crystal; symmetry; case; functional; remark; result
Al4 Pt1 Ru3; R-3m, No. 166; (11-20) surface plane, film thickness 10.5 Å; r2SCAN+SOC; doubtful: it includes the strain energy of another functional's geometry; surface energy 2.41 J/m2
Mg2CdSe3; Cc; As substituting for Se (site 3 of 3), 16.7% As; r2SCAN+D3(BJ); doubtful: the moment doesn't fit the electron count, so bands are partly filled on this k-mesh; "computed widest gap near the Fermi level 1.649 eV; computed gap between filled and empty levels 0.000 eV"
V3RhAu; I4mm; Ag substituting for Rh, 1 in 5; DFT (LDA); doubtful: it includes the strain energy of another functional's geometry; substitution energy 1.11 eV
C4 Mo1 W1 Zr2; P2/m, No. 10; neutral molybdenum monovacancy, pure-element reservoirs, 32-atom supercell; r2SCAN+SOC; doubtful: it includes the strain energy of another functional's geometry; formation energy 4.27 eV
Ga1 In1 Nb2 Pd4; Pmmm, No. 47; -; SOGGA; -; density of states within about 0.4 eV of the Fermi level 0.661 states/eV per atom
Bi1 C2 O3; C2/m, No. 12; neutral carbon monovacancy, 36-atom host supercell; HSE06+D3(BJ); -; "computed widest gap near the Fermi level 3.092 eV; computed gap between filled and empty levels 3.092 eV"
Mn2 S8 Ti1 V1; P-1, No. 2; -; vdW-DF-cx; -; computed band gap 0.00 eV
Ir1 Mg1 Ru1 Sn1; F-43m, No. 216; neutral ruthenium monovacancy, 32-atom host supercell; DFT-PBEsol; -; density of states within about 0.4 eV of the Fermi level 0.529 states/eV per atom
Lu1 O4 Y1; Cm, No. 8; -; DFT-PBEsol; doubtful; electron effective mass 4.33 m_e
Mo2C; P-31m; Ag substituting for Mo, 1 in 18; DFT-PBEsol; -; density of states within about 0.4 eV of the Fermi level 0.581 states/eV per atom
N6 Ta1 Ti5; C2/m, No. 12; (010) surface plane, film thickness 13.5 Å; DFT-PBEsol; -; surface energy 2.81 J/m2
RbGaP; C2/m; -; r2SCAN+SOC; -; hole mass (harmonic mean over directions) 0.432 m_e
Cu1 Ni1 Rh1 Zn1; F-43m, No. 216; (110) surface plane, film thickness 4.1 Å; PBEsol+DMFT; -; "largest lasting moment of a d shell in the paramagnet 0.643 μB; largest instantaneous moment of a d shell 1.092 μB; mass enhancement of the quasiparticles 2.509"
Cd1 S2 Te2 Zn3; P-4m2, No. 115; arsenic on the sulfur site, 1/8 substitution; DFT-r2SCAN; -; "computed widest gap near the Fermi level 1.348 eV; computed gap between filled and empty levels 0.000 eV"
Ge2 Hf1 Sc2; P4/mbm, No. 127; -; HSEsol; -; computed band gap 0.00 eV
Ag1 Cu1 Ni1 Sn1; P21/m, No. 11; (010) surface plane, film thickness 6.5 Å; DFT-PBEsol; -; work function 4.62 eV